As measured, unstrained MnCo2Si (full-Heusler, Fm-3m) has a band gap of 0 eV (metallic, no gap). Within LDA, Heusler MnCo2Si (Fm-3m) (-1% biaxial strain in the (001) plane) is found to have a calculated bandgap energy of 0.00 eV.
Cs₂GeF₂Cl₄ (I4/mmm) was studied in DD-RSH-CAM, where its calculated bandgap energy equals 7.16 eV.
Within PBEsol, GaAlNAs (R3m) (shear strain of +1.2% between the [0001] and [11-20] directions) is found to have a calculated bandgap energy of 0.00 eV.
Ag2B2SeTe3 (C2) (+3% biaxial strain in the (001) plane, other dimensions held) was studied in LDA, where its calculated bandgap energy equals 0.99 eV.